Calculated properties

Formula, Space group, Case, Functional, Computed band gap [eV]
NiBiSe, No. 198, "(001)-oriented surface, film 9.2 angstroms in thickness", HSE06, 0.00
Rb2Cd2OSe2, No. 12, "(010)-oriented surface, film 10.6 angstroms in thickness", HISS, 2.82